compound	space group	system	theory	remark	result
amorphous Al2O3 with 7.2×10¹⁴ F atoms/cm²	-	ligand transfer F* + SnCl4 → Cl* + SnFCl3, which hands Cl to a top Al atom (originally bonded to 2 O and 2 F), lateral cell area of 1.11 nm²	transition-state theory on RPBE//r²SCAN+rVV10	r2SCAN+rVV10 missed its lab check on barriers; a higher saddle may lie on the way; a lower path may exist; one patch of a glass that a learned potential made; the products lie above the transition state; the surface is metastable, as it has a lower form	log10 of the reaction rate per free site (s⁻¹) from the gas at 1 Torr and 150 °C -12.6; log10 of the reaction rate per free site (s⁻¹) from the gas at 1 Torr and 250 °C -10.3; log10 of the reaction rate per free site (s⁻¹) from the gas at 1 Torr and 350 °C -8.6
gaseous ReF6⁻	-	triplet, anion of: rhenium hexafluoride	ωB97M-V//ωB97X-D3(BJ)	the singlet is spin-contaminated, so the true gap is probably about twice this	Eel(S = 0) − Eel(S = 1) 0.38 eV
SiH3Cl on the bare copper (111) surface	-	coverage 1.14 per nm², reacted: split into SiH2Cl (on Cu) and H (on Cu), 1 Si-H bond opened	rev-vdW-DF2	the same calculation in r2SCAN+rVV10 missed its lab check; other products may be lower	reactive adsorption energy relative to the gas-phase molecule (negative = exothermic) -0.83 eV
4H-SiC	No. 186	missing C atom (v_C), at the k site of the C sublattice, magnetization 1 μB (charge state +1) and 0 μB (charge state 0), metastable geometry in charge state 0	r²SCAN	this method missed its lab check	(+/0) thermodynamic transition level above the valence band edge 1.46 eV; donor ionization energy (+/0) 1.15 eV
multilayer MoS2 with 4 layers in AbA–BcB–CbC–BaB registry	-	site order: bottom to top, uppercase = anion	rev-vdW-DF2	not checked against measurements	mean electrostatic potential at the atomic positions in layer 2 referenced to that in layer 1 (bottom layer counted first) -53.0 mV; mean electrostatic potential at the atomic positions in layer 3 referenced to that in layer 2 (bottom layer counted first) -1.4 mV; mean electrostatic potential at the atomic positions in layer 4 referenced to that in layer 3 (bottom layer counted first) -69.9 mV
the gas-phase dissociative ionization e⁻ + BMe2(OAc) → BMe(OAc)⁺ + CH3 + 2 e⁻	-	-	B2GP-PLYP-D3(BJ)//ωB97X-D3(BJ)	not checked against measurements	reaction threshold energy from thermochemistry at 0 K 9.91 eV
reaction W(Cp)* + O* → W(cyclo[CCHCHCHCH])* + OH* on W(110)	-	-	optB88-vdW//rev-vdW-DF2	the same calculation in rev-vdW-DF2 missed its lab check	activation energy relative to the separately adsorbed reactants 1.53 eV
Si–O bond scission via acidic hydrolysis with H3O⁺(aq) in the Si(OH)3–OB(OH)2 cluster model of borosilicate glass	-	with 3 extra explicit water molecules and 1 M etchant, via an associative route	B3LYP-D4/C-PCM	this method missed its lab check; probably too high, as the hydronium must stay beside the bond	ΔG at 25 °C from the lower to the upper of the two points defining the ωB97M-V barrier 90.0 kJ/mol
Ta2N	No. 162	Al diffusing by the vacancy mechanism, substitutional on the Ta site, paired with V_Ta	r²SCAN	-	Al magnetic moment at the saddle point 0.0 μ_B; transition-state relaxation volume -1.1 Å^3; minimum Al-N distance at the transition state 2.06 Å; minimum Al-Ta distance at the transition state 2.62 Å
C-type dysprosia	-	dysprosium-site boron, substitutional 8a site bonded to 6 O, mean bond length at the site 2.28 Å, atoms exchanged with the pure elemental phases	HSE	the guest's 4f shell is frozen; not checked against measurements	formation energy with the Fermi level at midgap 4.98 eV; favored charge state for the Fermi level at the gap center 0.00 e; energy of formation for net charge +1 with the electron chemical potential at the VBM 4.02 eV; energy of formation for net charge 0 with the electron chemical potential at the VBM 4.98 eV; energy of formation for net charge -1 with the electron chemical potential at the VBM 10.04 eV
amorphous Ga-Zn oxide (Ga:Zn = 5:1)	-	H atom (of a hydroxyl; nearest O at 0.970 and 2.34 Å; its O has Ga at 1.89 Å (which has 5 O), Ga at 1.94 Å (3 O)) at interstitial H (charge -1; as a hydroxyl; nearest metals Ga at 2.4 Å, Ga at 2.4 Å, Zn at 2.9 Å, Ga at 2.9 Å and Ga at 3.3 Å)	LAK on r²SCAN geometries	such values missed their lab check, which had only other elements; a learned potential made the glass; metals trap two of the electrons, and in HSE06 such forms are almost never as stable as charge +1	C_Q(²H) 0.287 MHz; ηQ 0.08
α-quartz GeO2	-	missing O atom adjacent to a missing O atom (v_O–v_O), charge +1, spin 1/2, about C1 symmetry, nucleus: O with 2 Ge at 1.73 to 1.77 Å, 3.55 Å from the atom with the most spin	HSE	this charge is never the stable one	smallest-magnitude principal value of the ¹⁷O hyperfine tensor -15.3 MHz; ¹⁷O A-tensor eigenvalue of intermediate magnitude -15.5 MHz; ¹⁷O A-tensor eigenvalue of largest magnitude -26.6 MHz; core spin-polarisation contribution to A_iso(¹⁷O) 2.49 MHz
gaseous MoHCl	-	name: chlorohydridomolybdenum	PBE0-D3(BJ)//ωB97X-D3(BJ)	not checked against measurements	vertical ionisation energy (VIE) 8.66 eV; IE_ad (rearranged cation structure) 8.11 eV; vertical electron affinity EA_v 1.08 eV; adiabatic electron affinity Eea 1.77 eV; negative-ion vertical detachment energy 2.60 eV
O-site N in amorphous In-Zn mixed oxide ([In]:[Zn] = 1:2)	-	on the oxygen site formerly bound to zinc at 2.00 and 2.09 Å and to indium at 2.08 and 2.09 Å	HISS	a learned potential made the glass; not checked against measurements, and a related check on crystals missed; a single hole may be bound too weakly; one site in one model; may include the glass's own relaxation; includes a lasting rearrangement of the glass	donor ionization energy (+/0) 0.58 eV; (0/-) thermodynamic transition level below the conduction band edge 0.93 eV; (+/0) thermodynamic transition level above the valence band edge 2.41 eV; acceptor ionization energy (0/-) 2.06 eV
polar Pca2₁ Hf0.5Zr0.5O2 containing Ca on 3.12% of cation sites together with compensating O-site vacancies on 1.56% of O sites	-	εxx = εyy = +1% referred to the polar phase's (111) plane, this phase's own lowest-energy orientation, one SQS realization, Zr16Hf15CaO63	r²SCAN+rVV10	not checked against measurements	shortest pseudocubic lattice parameter 5.069 Å; intermediate edge length of the pseudocubic cell 5.099 Å; longest cell edge in the pseudocubic setting 5.274 Å
m-HfO2	-	Ta in an interstitial position (Ta_i), charge -2, spin 1/2, about C1 symmetry, nucleus: O with 4 Hf at 2.16 to 2.25 Å, 3.06 Å from the atom with the most spin	HSE	this charge is never the stable one	Fermi contact hyperfine coupling a_iso of ¹⁷O -53.1 MHz; oxygen-17 anisotropic hyperfine constant b, defined by A∥ = a + 2b -8.27 MHz; nuclear quadrupole coupling constant of ¹⁷O -0.71 MHz; quadrupolar asymmetry parameter ηQ 0.84; net spin within the atom's Voronoi cell 0.092 electrons; spin-up minus spin-down s occupation in the atom's PAW sphere 0.006 electrons
bare (0001) face of ruthenium	-	reaction WCl5 → WCl3* + Cl* + Cl* (in which further bonds part too), 1.01 nm² supercell, gas pressure 10 Pa	transition-state theory on r²SCAN+rVV10	this method missed its lab check on sticking probabilities	Arrhenius activation energy of the surface reaction starting from the adsorbed state at 250 °C 0.18 eV; lg(A/s⁻¹) for the forward reaction of the adsorbed reactant, T = 250 °C 12.8; log10(k/s⁻¹) from the adsorbed state at 250 °C 11.0; log10 of the reactive sticking coefficient at 250 °C 0.0
an isolated pair of neutral Al and Tl atoms	-	lowest electronic state found, head-on collision, by centre-of-mass energy	scalar-relativistic MP2	not checked against measurements; lacks spin-orbit coupling, which matters here	minimum approach distance at an energy of 1 eV 2.027 Å; minimum approach distance at an energy of 3 eV 1.871 Å; minimum approach distance at an energy of 10 eV 1.618 Å; minimum approach distance at an energy of 30 eV 1.351 Å; minimum approach distance at an energy of 100 eV 1.066 Å
an adatom of Au on free-standing monolayer PdS2 (pentagonal)	-	-	HSE	-	favoured charge state q for EF in the middle of the gap 0.00 e; largest stable q (signed) 1 e; lowest thermodynamically stable charge state -1 e
LaIr3	No. 166	crystal structure from r2SCAN	r²SCAN with spin–orbit coupling	-	a-axis ρ₀λ figure of merit in the constant-mean-free-path approximation 22.2 ×10⁻¹⁶ Ω m²; resistivity–mean free path product for transport along c, constant-λ approximation 24.5 ×10⁻¹⁶ Ω m²; ρλ product (constant mean free path, from the direction-averaged conductivity) 22.9 ×10⁻¹⁶ Ω m²
oxygen vacancy near the a-Al2O3/a-In3GaZn2O8 interface	-	at a depth of 5.2 Å in amorphous Al2O3 from interface 1, 4-fold coordinated by Al	TASK	one site in one model; a nearby site is lower; a lower state of another sort isn't counted; a lower structure may be missing; the same calculation in HSE06 missed its lab check	spacing of the (q/q−1) and (q+1/q) charge transition levels, U_eff = ε(q/q−1) − ε(q+1/q), at q = +1 -0.40 eV
glassy InGaZnO4	-	Zn atom (bonded to 5 O; to 4 O without the defect; 3.41 Å from the defect) at an O vacancy (charge +2; the missing O was bonded to 2 In and 2 Zn; nearest metals Zn at 2.2 Å, In at 2.3 Å, In at 2.4 Å, Zn at 2.5 Å and Zn at 3.4 Å)	r²SCAN	such values missed their lab check; a learned potential made the glass	⁶⁷Zn NMR quadrupolar coupling parameter C_Q -24.6 MHz; ηQ 0.86
diamond (C)	-	C self-interstitial adjacent to a C self-interstitial (C_i–C_i), charge +1, C2h symmetry, atom: one of the defect's two C, with 3 C as neighbours	r²SCAN	the defect has a further local mode, which wasn't calculated	on-site force constant along the stiffest axis (all other atoms fixed) 115.2 eV/Å²; intermediate principal value of the onsite force-constant tensor Φii (all other atoms clamped) 81.1 eV/Å²; self-force constant along the softest principal axis with the rest of the lattice frozen 18.8 eV/Å²
hydrogenated amorphous silicon, with 10% H (modelled as H12Si108)	-	reaction Si-H + H2 → Si-H + H2 of one molecule with one Si-H bond, at one 1.49 Å bond picked for a low transition state, with the attacked Si bonded to 2 H and 2 Si, and the leaving H to 1 Si	transition-state theory on r²SCAN+rVV10	not checked against measurements; a learned potential made the glass; other bonds change too; some cells of the glass have a lower form; may be several orders of magnitude too high; the highest of 2 saddles; rough, as the saddle's unstable mode wasn't resolved; a higher saddle may lie on the way; no tunnelling or back reaction	log₁₀ k_eff (effective rate per bond in s⁻¹, equilibrium with 1 bar gas, 25 °C) -25.9
amorphous HfO2 between Ru(0001) electrodes	-	O atom (bonded to 4 Hf at 2.18 to 2.33 Å; 2.2 Å from the defect's centre; 4.6 Å into the amorphous HfO2 from the electrode's outer plane) at an O vacancy (3.3 Å into the amorphous HfO2 from the electrode's outer plane) in a stack	LAK ΔSCF on r²SCAN geometries	atoms' shifts narrowly missed their lab check; one small model of the interface; the stack has a lower, rebuilt form; the oxide's binding energies are probably too high	XPS binding energy of O 1s with respect to the Fermi level, calibrated to a single experimental line 531.08 eV
ZrAl	Cmcm	randomly placed Zr atoms on Al sites, 6.2 per 100 lattice sites, or 12% of the Al sites	GGA-PBEsol	-	ρ 5.34 g cm⁻³; ΔV/V0 vs. the defect-free crystal with equal site count (uncertainty ≥ 0.5 percentage points) 2.2 %
gaseous Fe(iPrCp)2	-	-	ωB97M-V//PBE0-D3(BJ)	-	spin multiplicity 2S+1 of the electronic ground state 1
reaction tmm* → CH2C(CH)CH2* + H* on Mo/N-terminated β-Mo2N(001)	-	tmm: trimethylenemethane	rev-vdW-DF2	the program warned about an electronic state	length of the breaking C-H bond in the transition state 1.66 Å; imaginary frequency of the transition state (magnitude, rigid slab) 804 1/cm; net Bader charge of the adsorbate at the transition state -1.18 e; ZPE(TS) − ZPE(reactant state) -0.14 eV
Si-N bond breaking by H2O (H3PO4-assisted, aqueous, Si3N4 cluster model SiF3-N(SiH3)2)	-	with 3 extra explicit water molecules and 1 M etchant, via an associative route	LC-ωPBE-D3(BJ)/SMD//B3LYP-D4	this method missed its lab check	Gibbs free energy change at 25 °C on going from the separated reactants to transition state 4 (breaking of the Si-N bond) 16.4 kJ/mol; ΔG of the product complex vs. separated reactants (25 °C) -7.2 kJ/mol
NH3* + Br* → NH2* + HBr* on Si-terminated C54-TiSi2(111)	-	-	harmonic transition-state theory on optB88-vdW//rev-vdW-DF2	the same calculation in rev-vdW-DF2 missed its lab check on barriers	log10 of the forward reaction rate per site in s⁻¹ at unit coverages and 200 °C 2.7; log10 of the forward reaction rate per site in s⁻¹ at unit coverages and 300 °C 4.4; log10 of the forward reaction rate per site in s⁻¹ at unit coverages and 400 °C 5.6; 300 °C reverse rate constant per site at unit coverages, log10(k/s⁻¹) 10.1
MoO2Cl2* + Si* → MoO2Cl* + SiCl* on Mo(321)	-	-	harmonic transition-state theory on r²SCAN+rVV10//rev-vdW-DF2	the same calculation in rev-vdW-DF2 missed its lab check on barriers	log10 of the forward reaction rate per site in s⁻¹ at unit coverages and 200 °C 0.8; log10 of the forward reaction rate per site in s⁻¹ at unit coverages and 300 °C 3.0; log10 of the forward reaction rate per site in s⁻¹ at unit coverages and 400 °C 4.5; 300 °C reverse rate constant per site at unit coverages, log10(k/s⁻¹) 9.7
amorphous Si3N4 with 4.3 NH2 and 4.3 NH per nm²	-	etch step (*N)3Si(NH2) + HF(g) → (*N)3SiF + NH3(g) (HF replacing NH2, with a neighbouring group of the surface as the proton's relay), at the Si that starts bonded to N at 1.72, N at 1.75, N at 1.77 and N at 1.77 Å, whose 1.72 Å bond breaks, 1.16 nm² cell	HSE06-D3(BJ)//r²SCAN+rVV10	its edge-sharing tetrahedra may be unusually reactive; one patch of a glass that a learned potential made; one site of one small amorphous model; the surface is metastable, as it has a lower form	calculated HOMO–LUMO gap of the thin slab after the step (including surface states, any gaseous product removed) 4.50 eV; E_HOMO − E_vac of the slab (after the step, any gaseous product desorbed) -5.36 eV; lowest unoccupied energy level of the slab relative to vacuum after the reaction step and removal of any gaseous product -0.86 eV